bare (111)-oriented rhodium surface, C atom (in CH3; bonded to 3 H, and to 3 Rh of the surface) of reacted GaMe3 (split into CH3Ga (on Rh) and 2 × CH3 (on Rh)), coverage 1.01 per nm² by RPBE ΔSCF on r2SCAN+rVV10 geometries (remark: not checked against measurements; other products may be lower) -> core-level C 1s binding-energy shift (relative to C bonded to 3 H and Ga in gaseous GaMe3, after adding the adsorbate-free surface's work function) -0.44 eV
bare Si(100), with buckled dimers (p(2×2)), C atom (bonded to 3 H and C; one of 4 alike) of intact adsorbed SiH3(NiPr2), coverage 0.85 per nm² by r2SCAN ΔSCF on r2SCAN+rVV10 geometries (remark: not checked against measurements; at best metastable, as a reacted form is lower) -> core-level C 1s binding-energy shift (relative to C bonded to 3 H and C in gaseous SiH3(NiPr2)) -0.29 eV, initial-state part of the C 1s shift (relative to C bonded to 3 H and C in gaseous SiH3(NiPr2)) 1.20 eV, final-state (screening) part of the C 1s shift (relative to C bonded to 3 H and C in gaseous SiH3(NiPr2)) -1.49 eV
bare (0001)-oriented cobalt surface, C atom (bonded to H and 2 C, and to 2 Co of the surface) of intact adsorbed acetylacetone (enol), coverage 1.19 per nm² by PBEsol ΔSCF on r2SCAN+rVV10 geometries (remark: not checked against measurements) -> core-level C 1s binding-energy shift (relative to C bonded to H and 2 C in gaseous Hacac, after adding the adsorbate-free surface's work function) -0.52 eV
bare (0001)-oriented ruthenium surface, C atom (in C12H13Ru; bonded to H, 2 C and Ru; C-C 1.42 to 1.46 Å, C-Ru 2.39 Å; one of 6 alike) of reacted (benzene)(1,3-cyclohexadiene)ruthenium (split into C12H13Ru (on Ru) and H (on Ru)), coverage 0.99 per nm² by r2SCAN ΔSCF on r2SCAN+rVV10 geometries (remark: not checked against measurements; other products may be lower) -> core-level C 1s binding-energy shift (relative to C bonded to H, 2 C and Ru in gaseous Ru(C6H6)(chd), 1.41, 1.42 and 2.24 Å from its heavy neighbours, after adding the adsorbate-free surface's work function) -1.05 eV, initial-state part of the C 1s shift (relative to C bonded to H, 2 C and Ru in gaseous Ru(C6H6)(chd), 1.41, 1.42 and 2.24 Å from its heavy neighbours, after adding the adsorbate-free surface's work function) 1.45 eV, final-state (screening) part of the C 1s shift (relative to C bonded to H, 2 C and Ru in gaseous Ru(C6H6)(chd), 1.41, 1.42 and 2.24 Å from its heavy neighbours, after adding the adsorbate-free surface's work function) -2.50 eV
SiO2/4H-SiC (polar faces), C atom (bonded to 1 C at 1.47 Å and 3 Si at 1.83 to 1.92 Å; bonded to the added C; 3.4 Å into the 4H-SiC from the interface at the C face (000-1) of 4H-SiC) at interstitial C (charge -1; spin moment 1 μB; 2.2 Å into the 4H-SiC from the interface at the C face (000-1) of 4H-SiC) in a stack by HSE06 ΔSCF (remark: atoms' shifts narrowly missed their lab check; one small model of the interface; the mean of any spin-split line) -> core-level C 1s binding-energy shift (relative to the mean line inside the 4H-SiC without the defect) -0.43 eV
amorphous SiO2 with a surface OH density of 4.1 nm⁻², C atom (in a molecule with no bond to the surface; bonded to N and 2 C; C-N 1.37 Å, C-C 1.40 to 1.41 Å) of intact adsorbed benzotriazole, coverage 0.69 per nm² by PBEsol ΔSCF on r2SCAN+rVV10 geometries (remark: not checked against measurements; one small patch, and a learned potential made the glass; the surface is metastable, as it has a lower form) -> core-level C 1s binding-energy shift (relative to C bonded to N and 2 C in gaseous benzotriazole, 1.38, 1.40 and 1.41 Å from its heavy neighbours) -0.09 eV
unpassivated germanium (100) in the p(2×2) tilted-dimer structure, C atom (in C2H6N; bonded to 3 H and N; one of 2 alike) of the adsorbed product of the step Hf(NMe2)4 → Hf(NMe2)3* + NMe2*, coverage 0.78 per nm² by PBEsol ΔSCF on r2SCAN+rVV10 geometries (remark: not checked against measurements; the product may have lower forms) -> core-level C 1s binding-energy shift (relative to C bonded to 3 H and N in gaseous Hf(NMe2)4) -1.02 eV
bare non-crystalline InGaZnO4, C atom (in C6H15O3Si; bonded to 2 H, O and C; one of 3 alike) of reacted Si(OEt)4 (split into C6H15O3Si (on O and Zn) and C2H5O (on Zn)), coverage 0.86 per nm² by PBEsol ΔSCF on r2SCAN+rVV10 geometries (remark: not checked against measurements; one small patch, and a learned potential made the glass; other products may be lower) -> core-level C 1s binding-energy shift (relative to C bonded to 2 H, O and C in gaseous Si(OEt)4) 0.43 eV
bare, unpassivated (110) NiAl, C atom (bonded to O, and to Ni of the surface) of intact adsorbed CO, coverage 1.08 per nm² by PBEsol ΔSCF on r2SCAN+rVV10 geometries (remark: not checked against measurements) -> core-level C 1s binding-energy shift (relative to C bonded to O in gaseous CO, after adding the adsorbate-free surface's work function) -5.37 eV
β-Si3N4(0001) surface with 6.0 NH2 and 6.0 NH groups per nm², C atom (in C4H11NSi; bonded to 2 H, N and C) of the adsorbed product of the step N-SiH2(NEt2)* + H → N-SiH2(NEtCHMe)* + H2 (earlier: SiH2(NEt2)2 binds at N-H and loses NEt2 as HNEt2), coverage 0.67 per nm² by r2SCAN ΔSCF on r2SCAN+rVV10 geometries (remark: not checked against measurements; the product may have lower forms) -> core-level C 1s binding-energy shift (relative to C bonded to 2 H, N and C in gaseous SiH2(NEt2)2) -1.13 eV, initial-state part of the C 1s shift (relative to C bonded to 2 H, N and C in gaseous SiH2(NEt2)2) -0.23 eV, final-state (screening) part of the C 1s shift (relative to C bonded to 2 H, N and C in gaseous SiH2(NEt2)2) -0.90 eV
(2×2) phase of fcc-site O on Ir(111) at 1/4 ML coverage, C atom (bonded to 3 H and N; one of 8 alike) of intact adsorbed Hf(NMe2)4, coverage 0.98 per nm² by r2SCAN ΔSCF on r2SCAN+rVV10 geometries (remark: not checked against measurements) -> core-level C 1s binding-energy shift (relative to C bonded to 3 H and N in gaseous Hf(NMe2)4, after adding the adsorbate-free surface's work function) -0.90 eV, initial-state part of the C 1s shift (relative to C bonded to 3 H and N in gaseous Hf(NMe2)4, after adding the adsorbate-free surface's work function) 1.23 eV, final-state (screening) part of the C 1s shift (relative to C bonded to 3 H and N in gaseous Hf(NMe2)4, after adding the adsorbate-free surface's work function) -2.13 eV
p(2×1)-O/Mo(110) (0.5 ML, threefold hollow), C atom (in C2H5; bonded to 3 H and C) of reacted ZnEt2 (split into C2H5Zn (on Mo) and C2H5 (on Mo)), coverage 0.89 per nm² by r2SCAN ΔSCF on r2SCAN+rVV10 geometries (remark: not checked against measurements; other products may be lower) -> core-level C 1s binding-energy shift (relative to C bonded to 3 H and C in gaseous ZnEt2, after adding the adsorbate-free surface's work function) -1.18 eV, initial-state part of the C 1s shift (relative to C bonded to 3 H and C in gaseous ZnEt2, after adding the adsorbate-free surface's work function) 1.11 eV, final-state (screening) part of the C 1s shift (relative to C bonded to 3 H and C in gaseous ZnEt2, after adding the adsorbate-free surface's work function) -2.29 eV